Computed values

compound & system & method & remark & mean cation–OH bond distance for 3-fold coordinated OH at the surface [angstrom] & average Bader charge per surface OH group with 3 cation neighbors [e] & mean cation–OH bond distance for 5-fold coordinated OH at the surface [angstrom] & average Bader charge per surface OH group with 5 cation neighbors [e] & ⟨q$_{Bader}$⟩ of surface H$_{2}$O not bound to cations [e] & mean cation–H$_{2}$O bond distance for 2-fold coordinated H$_{2}$O at the surface [angstrom] \\
\hline
free-standing 6-cation-layer film of hexagonal P-3m1 La$_{2}$O$_{3}$ with (01$\bar{1}$1) faces & 8 H$_{2}$O adsorbed per side per 55 Å², (2×1) surface unit cell, indices of the 3.9 × 3.9 × 6.1 Å bulk cell & r²SCAN+rVV10 & not checked against measurements & 2.50 & -0.74 & 2.74 & -0.76 & -0.02 & 2.84 \\